amorphous InGaZnO4 (cooled at 270 K/ps), Ga atom (bonded to 4 O; 3.83 Å from the defect) at an O vacancy holding two H (charge 0; as two H on metals; the missing O was bonded to 3 Zn; nearest metals Zn at 1.6 Å, Zn at 2.1 Å, Zn at 2.3 Å, Zn at 3.1 Å and In at 3.7 Å)
functional: r2SCAN meta-GGA
remark: such values missed their lab check; a learned potential made the glass
quadrupole coupling C_Q of ⁷¹Ga: 11.9 MHz
field-gradient asymmetry η: 0.71